{"formula": "NH2/NH-terminated amorphous Si3N4 (4.3 NH2/nm², 4.3 NH/nm²)", "case": "tricarbonyl(trimethylenemethane)ruthenium adsorbed on a full inhibitor layer of pivalic acid (bound by tBuCOOH + NH2* → C5H9O2* + NH3; 3.4 per nm²), less one molecule per cell,, simulation cell cross-section 1.16 nm²", "xc": "optB88-vdW//r²SCAN+rVV10", "remark": "not checked against measurements; one patch of a glass that a learned potential made; the slab has a lower form", "adsorption energy for molecular (undissociated) adsorption, negative if favourable [eV]": -0.97}
{"formula": "OH-terminated amorphous SiO2 (4.1 OH nm⁻²)", "case": "tetrakis(ethylmethylamido)hafnium adsorbed, simulation cell cross-section 1.45 nm²", "xc": "optB88-vdW//r²SCAN+rVV10", "remark": "not checked against measurements; one patch of a glass that a learned potential made; the slab has a lower form", "adsorption energy for molecular (undissociated) adsorption, negative if favourable [eV]": -1.68}
{"formula": "Si(100)-2×1:H, with a single H on every dimer atom", "case": "SiCl4 adsorbed, simulation cell cross-section 1.18 nm²", "xc": "optB88-vdW//r²SCAN+rVV10", "remark": "not checked against measurements", "adsorption energy for molecular (undissociated) adsorption, negative if favourable [eV]": -0.43}
{"formula": "pristine Ru(0001)", "case": "bis(cyclopentadienyl)ruthenium adsorbed on a full inhibitor layer of bis(dimethylamino)dimethylsilane (bound by SiMe2(NMe2)2 → SiC6H17N2* + ½ H2; 1.9 per nm²), simulation cell cross-section 1.57 nm²", "xc": "rev-vdW-DF2//r²SCAN+rVV10", "remark": "not checked against measurements", "adsorption energy for molecular (undissociated) adsorption, negative if favourable [eV]": -0.66}
{"formula": "pristine Mo(110)", "case": "bis(ethylcyclopentadienyl)ruthenium adsorbed on a full inhibitor layer of trimethoxy(propyl)silane (bound by Si(nPr)(OMe)3 → SiC5H13O2* + CH2O* + ½ H2; 2.0 per nm²), simulation cell cross-section 1.54 nm²", "xc": "r²SCAN+rVV10", "remark": "not checked against measurements", "adsorption energy for molecular (undissociated) adsorption, negative if favourable [eV]": -0.79}
{"formula": "bare (100) face of TiN", "case": "tetrakis(dimethylamido)hafnium adsorbed on a full inhibitor layer of butylphosphonic acid (bound by BuPO3H2 → PC4H10O3* + ½ H2; 5.6 per nm²), less one molecule per cell,, simulation cell cross-section 1.78 nm²", "xc": "optB88-vdW//r²SCAN+rVV10", "remark": "not checked against measurements", "adsorption energy for molecular (undissociated) adsorption, negative if favourable [eV]": -0.81}
{"formula": "pristine Cu(111)", "case": "RuO4 adsorbed on a full inhibitor layer of 1,3-dimethylimidazol-2-ylidene (bound by IMe → C5H7N2* + ½ H2; 3.4 per nm²), less one molecule per cell,, simulation cell cross-section 1.48 nm²", "xc": "rev-vdW-DF2//r²SCAN+rVV10", "remark": "not checked against measurements; the inhibitors move aside, over an unknown barrier", "adsorption energy for molecular (undissociated) adsorption, negative if favourable [eV]": -2.98}
{"formula": "OH-terminated amorphous HfO2 (6.7 OH nm⁻²)", "case": "dimethylbis(methylcyclopentadienyl)hafnium adsorbed on a full inhibitor layer of (dimethylamino)trimethylsilane (bound by SiMe3(NMe2) + H* → SiC3H9* + C2H7N; 2.5 per nm²), less one molecule per cell,, simulation cell cross-section 1.19 nm²", "xc": "HSE06-D3(BJ)//r²SCAN+rVV10", "remark": "not checked against measurements; one patch of a glass that a learned potential made", "adsorption energy for molecular (undissociated) adsorption, negative if favourable [eV]": -1.29}
{"formula": "OH-terminated amorphous Al2O3 (7.2 OH nm⁻²)", "case": "MoCl5 adsorbed on a full inhibitor layer of dichlorodimethylsilane (bound by SiMe2Cl2 + H* → SiC2H6Cl* + HCl; 3.6 per nm²), less one molecule per cell,, simulation cell cross-section 1.11 nm²", "xc": "optB88-vdW//r²SCAN+rVV10", "remark": "not checked against measurements; one patch of a glass that a learned potential made; the slab has a lower form", "adsorption energy for molecular (undissociated) adsorption, negative if favourable [eV]": -0.87}
{"formula": "pristine Co(0001)", "case": "HfCl4 adsorbed on a full inhibitor layer of acetic acid (bound by AcOH → C2H3O2* + ½ H2; 6.8 per nm²), simulation cell cross-section 1.47 nm²", "xc": "r²SCAN+rVV10", "remark": "not checked against measurements", "adsorption energy for molecular (undissociated) adsorption, negative if favourable [eV]": -0.36}
{"formula": "OH-terminated amorphous TiO2 (4.1 OH nm⁻²)", "case": "tetrakis(dimethylamido)hafnium adsorbed on a full inhibitor layer of 3-hexyne (bound by hexyne + H* → C6H11*; 2.7 per nm²), simulation cell cross-section 1.46 nm²", "xc": "rev-vdW-DF2//r²SCAN+rVV10", "remark": "not checked against measurements; one patch of a glass that a learned potential made", "adsorption energy for molecular (undissociated) adsorption, negative if favourable [eV]": -0.53}
{"formula": "amorphous WO3 with 4.1 OH per nm² (a model of tungsten's native oxide)", "case": "butylphosphonic acid adsorbed, 1.46 nm² cell", "xc": "rev-vdW-DF2//r²SCAN+rVV10", "remark": "not checked against measurements; one patch of a glass that a learned potential made", "adsorption energy for molecular (undissociated) adsorption, negative if favourable [eV]": -1.57}